We ran HSE06 on Na2ZnS2 (Ibam) and found that its computed band gap is 3.5 eV.
When cubic strontium tin oxide is calculated with HSE06, the computed band gap is 3.2 eV. Experiment gives SrSnO3 (orthorhombic, Pnma) an optical gap of 3.88 eV (powder, UV-Vis reflectance).
When GeTe (Cmc21) is calculated with r2SCAN+rVV10, the energy of formation is 0.0 eV/atom. When GeTe (R3m) is measured, the formation enthalpy is -7.8 kcal/mol, or -0.169 eV/atom (298 K).
We ran PBEsol on Th2PPo (R-3m) and found that its density is 10.33 g/cm³ and its states at Fermi level is 0.74 per eV per atom.
When Sr2FeSi2O7 (P-421m) is calculated with r2SCAN, Reuss's bound at 300 K, the Reuss bulk modulus at 300 K by r2SCAN is 89.5 GPa.
When CaLaBi (I4/mmm) is calculated with r²SCAN, the logarithmic mean energy of the phonons that couple in r2SCAN is 8.6 meV and the product of λ and the phonons' mean square energy in r2SCAN is 28 meV².
We ran r²SCAN on Mg2Zn3Ge4P9 (C2) and found that its energy of formation is -0.3 eV/atom.
We ran optB86b-vdW on LaO(OH) (Pmn21) and found that its energy of formation is -2.7 eV/atom.
We ran vdW-DF3-opt2 on RbRuP (P4/nmm) and found that its energy of formation is -0.5 eV/atom.
When RbTaO3 (rubidium tantalate) (R-3) is calculated with r²SCAN (remark: without LO-TO splitting), the top optical phonon is 785 cm-1.
We ran r²SCAN on BaInSn2 (P4/mmm) and found that its share of sunlight that a flat surface absorbs is 24 %, its plasmonic quality −ε1/ε2 at 532 nm is 1.06, its reflectance at 532 nm is 73 %, its transmittance of daylight through a film 10 nm thick is 23 % and its contrast of the reflectance between polarisations at 532 nm is 10 points.
When Na2ZnGeS4 (I-4) is calculated with r²SCAN, the volume is 23 Å³/atom.
When ordered Cs0.5Li0.5F (C2/c) is calculated with HSE06, the computed band gap is 8.6 eV.
When RbIF2 (C2/m) is calculated with HSE06, the computed least direct gap is 4.27 eV.
When SbF3 (Ama2) is calculated with r2SCAN+D4, the energy of formation is -2.5 eV/atom. Measurements on it find a formation enthalpy of -909 kJ/mol, or -2.36 eV/atom (298 K).
When SbAs3S6 (Pc) (gap: HSE06, wavelength: 589, thickness: 500) is calculated with r2SCAN+rVV10 with independent particles and HSE06's gap, where absorption reaches 1 per μm (remark: by direct transitions alone, 0.14 eV above the indirect gap), the photon energy at which absorption reaches 1 per μm is 2.70 eV.
When LiMg2In (Pmmn) (wavelength: 250, thickness: 10) is calculated with PBE, for the best-conducting or the mean polarisation, the energy of the lowest plasmon for the best-conducting or the mean polarisation is 10.83 eV.
When Ba3Ga2Si2 (Immm) is calculated with r²SCAN, the computed band gap is 0.0 eV.
When LiSrBr3 (Cmcm) is calculated with r2SCAN+rVV10, the density is 4.23 g/cm³ and the cohesive energy is 3.75 eV/atom.
When NbFe2 (Fd-3m) is calculated with r²SCAN, the density is 8.29 g/cm³, the cohesive energy is 5.27 eV/atom and the states at Fermi level is 1.072 per eV per atom.
When YbAgAs (P-62m) is calculated with PET-OMat, quasi-harmonic to first order (on a structure that the potential relaxed and DFT didn't), the mean Grüneisen parameter at 300 K by a learned potential is 2.32.
We ran r²SCAN on Ca2Ti3O8 (C2/m) and found that its energy of formation is -3.4 eV/atom.
We ran r²SCAN on CoBe3 (P63/mmc) and found that its net moment is 0.0 μB/atom.
When AgMoO2(AsO4) (Pbca) is calculated with r²SCAN, the density is 4.92 g/cm³, the energy above competing phases is 39 meV/atom and the cohesive energy is 4.59 eV/atom.